DFT results

| Formula | Case | Method | Remark | Result |
|---|---|---|---|---|
| bond cleavage in gaseous WSF4⁻ yielding WF4⁻ and a neutral S atom | - | ωB97M-V//ωB97X-D3(BJ) | not checked against measurements | dissociation energy at 0 K 5.05 eV |
| second transition state in the aqueous oxidation of the Si-As bond of Si(OH)3-AsH2 (a cluster model of arsenic-doped silicon) by HO2⁻ | 3 further explicit waters, etchant at 1 mol/L, multistep oxidation; at this point: As-O forms, Si-As breaks, O-O breaks and H transfer | B3LYP-D4/C-PCM | - | Si-As distance (bond to the leaving group) 2.647 Å; magnitude of the imaginary frequency 360 cm-1 |
| [MnCl2(H2O)4]+ in aqueous media | OC-6 geometry, quintet | B3LYP-D4/C-PCM with no outer waters | - | O-H bond length of the most positive H 0.973 Å; zero-point energy 264.4 kJ/mol; coordination number of Mn 6 |
| amorphous TiO2 with 4.1 OH per nm² | reaction BuSH → SBu* + H* (by S-H scission; BuSH = butanethiol), 1.46 nm² cell, gas at 10 Pa | transition-state theory on ωB97M-V//r²SCAN+rVV10 | r2SCAN+rVV10 missed its lab check on sticking probabilities; one patch of a glass that a learned potential made; with estimated vibrations | log10 of the rate constant of the reaction from the adsorbed state in s⁻¹ (250 °C) 7.6 |
| reaction ZnH(CF3)(g) → ZnH(g) + CF3(g) | - | PBE0-D3(BJ)//ωB97X-D3(BJ) | not checked against measurements | bond dissociation energy at 0 K 2.95 eV |
| reaction Ir(EtCp)* → Ir(cyclo[C(CHCH3)CHCHCHCH])* + H* on Al/Ir-terminated IrAl(110) | - | RPBE//rev-vdW-DF2 | this method puts whole depositions too far uphill | reaction energy (each species adsorbed separately) 0.34 eV |
| gaseous AlPhCl2 | name: dichloro(phenyl)aluminium | ωB97X-D3(BJ) | - | Hirshfeld charge on the Al atom 0.54 e; Hirshfeld charge on the phenyl ligand -0.13 e; Hirshfeld charge on each Cl atom -0.21 e |
| the C54 TiSi2(001) / 6.8 Cl atoms per nm² / C54 TiSi2(001) junction | listed from the bottom up, close-packed rows parallel, with a the shortest axis and c the longest | DFT (r2SCAN) | an idealized interface; a lower structure may exist | mean Bader charge of the interlayer's Cl atoms -0.70 e; shortest Cl-Si distance 2.99 Å; shortest Cl-Ti distance 2.34 Å |